- Re2 S5 Se1 Ta1, two-dimensional (2D) nanosheet, in-plane uniaxial ε = +2.4%, ⊥ shortest lattice translation, other dimensions kept constant: r2SCAN meta-GGA (remark: doubtful) electron work function 4.89 eV
- S2 Se1 Ti2, two-dimensional (2D) nanosheet: DFT (PBE) electron work function 4.60 eV
- Cd1 O1, two-dimensional (2D) nanosheet, ε_biax = -1.2% in plane: DFT-LDA electron work function 4.29 eV
- S1 Sn1 Te1, two-dimensional (2D) nanosheet: PBEsol+SOC (remark: doubtful) electron work function 5.45 eV
- Hf2 Se8 Ta1 Zr1, two-dimensional (2D) nanosheet, in-plane uniaxial ε = +1%, ⊥ shortest lattice translation: DFT (PBEsol) electron work function 5.06 eV
- Hf1 Te4 W1, two-dimensional (2D) nanosheet, lattice fixed to that of WMoTe4: DFT-LDA electron work function 5.01 eV
- GeSb2S4, sheet, +1% biaxial strain in its plane: DFT-LDA (remark: doubtful) electron work function 6.25 eV
- Hf1 Se6 Sr1, two-dimensional (2D) nanosheet: DFT (PBE) (remark: doubtful) electron work function 4.75 eV